Compound  System  Functional  Remark  Adsorption energy (negative if bound) [eV]
N2 adsorbed on Mo(110) already carrying 2.9 (CH3)3CN adsorbates per square nanometre  slab area 1.75 × 10⁻¹⁴ cm² per cell  RPBE//rev-vdW-DF2  the same calculation in rev-vdW-DF2 missed its lab check on clean surfaces  -0.47